First-principles data

Within r2SCAN molecular dynamics, the recoil ejection of F from the surface of initially bare Al(110), then modified (added F: 6.7 per nm²) (kick along the outward normal to the F atom, which has 1 F-Al bond to the surface and is outermost, 0.90 nm² cell at 0 K, one trajectory after a recoil of 8.173 eV) is found to have a maximum restoring force F_max on F of 4.57 eV/Å, a vertical rise Δz of F at maximum force of 0.45 Å, an ejection angle from the surface normal as the F clears the surface of 0 °, a surface-parallel component of the F kinetic energy at escape of 0.00 eV, a slab kinetic energy as the F atom clears the surface of 0.51 eV and a Δr_max of the slab atoms as the ejected F comes clear of 0.47 Å.